Computed values

## bare Cu(111) slab, surface Cu atom (bonded to 9 Cu, and to C of the adsorbate; level with the adsorbate-free surface's top heavy atom; one of 3 alike) beside the adsorbed product of the step Ni(CO)4 → Ni(CO)3* + CO*, at a coverage of 1.14/nm²
r2SCAN ΔSCF on r2SCAN+rVV10 geometries results
remark: its lab check passed, but had no case like this; the product may have lower forms
Cu 2p3/2 binding energy (referenced to the Fermi level, calibrated to one measured line): 933.02 eV
Cu 2p3/2 BE shift from the substrate signal: 0.21 eV
Cu 2p3/2 core-level shift excluding final-state screening, relative to the same line of the substrate: 0.25 eV
final-state contribution to the Cu 2p3/2 core-level shift relative to the substrate peak: -0.04 eV

## N-Si2Ga dangling bond near the polar Al0.25Ga0.75N/Si3N4 interfaces, within amorphous Si3N4, 1.3 Å from interface 1 (Al0.25Ga0.75N (0001), metal face, against Si3N4)
hybrid DFT (HSE06) results
remark: one site in one model; the carrier is trapped on other atoms nearby; involves a charge at which the stack's own anions bond to each other; this method missed its lab check
effective electron correlation energy, U_eff, of the defect in charge state 0: 0.07 eV

## monoclinic hafnium oxide, Sc_Hf–Cu_i, -1 charge state, S = 1/2, symmetry close to C1
DD-PBE0 on HSE06 geometries results
remark: this charge is never the stable one
total spin-up minus spin-down population of the Cu atoms: 0.26 electrons
total spin-up minus spin-down population of the Hf atoms: 0.38 electrons
total spin-up minus spin-down population of the O atoms: 0.36 electrons
total spin-up minus spin-down population of the Sc atoms: 0.01 electrons

## rutile germanium dioxide, point defect Ni_Ge, charge -1, spin 1/2, about D2h symmetry, nucleus: O with 3 Ge at 1.86 to 1.89 Å, 4.38 Å from the atom with the most spin, mean of 2 alike
hybrid DFT (HSE06) results
N_p↑ − N_p↓ in the atom's PAW sphere: 0.004 electrons

## alpha-alumina, C_O–Mg_Al, charge -1, spin 1, about C1 symmetry, nucleus: Al with 5 O at 1.85 to 1.99 Å and 1 C at 2.07 Å, 2.07 Å from the atom with the most spin
hybrid DFT (HSE06) results
²⁷Al quadrupolar coupling constant: -3.66 MHz
η_Q: 0.62
net spin within the atom's Voronoi cell: 0.063 electrons
PAW-sphere s spin population of the atom: 0.009 electrons
N_p↑ − N_p↓ in the atom's PAW sphere: 0.021 electrons
integrated d spin density inside the atomic PAW sphere: 0.014 electrons

## cobalt monosilicide (P213), bound Br–vacancy pair, with the vacancy on the Si site,
PBEsol on rescaled r2SCAN geometries results
remark: not checked against measurements; the small cell strains the interstitial, raising its energy
log₁₀ c_v for 50% Br trapping at 100 °C (c_v in vacancies per host atom): -113.4
log₁₀ c_v for 50% Br trapping at 400 °C (c_v in vacancies per host atom): -62.9
log₁₀ c_v for 50% Br trapping at 800 °C (c_v in vacancies per host atom): -39.5

## unpassivated (10-10) face of wurtzite ZnO, ordered monolayer of the carboxylic acid C7H5F9O2 (R-COOH → RCOO* + H*, R = 1H,1H,2H,2H-perfluorohexyl, H* on a surface anion), Γ = 1.99 molecules nm⁻², 1/cell
BEEF-vdW on rev-vdW-DF2 geometries results
remark: not checked against measurements
per-molecule reaction energy ΔE_r (from the uncoated surface and gaseous reactant, ΔE_r < 0 favorable): -2.74 eV

## NbAl3 (I4/mmm), P trapped at a vacancy of Al, the lowest of the inequivalent Al sites, P next to 8 Al and 4 Nb, including the vacancy's formation, P taken from P2 gas, removed Al referred to the pure element
r2SCAN+rVV10 on rescaled r2SCAN geometries results
remark: not checked against measurements
E_sol (no ZPE): -0.42 eV
energy of solution corrected for zero-point vibrations using r2SCAN frequencies: -0.40 eV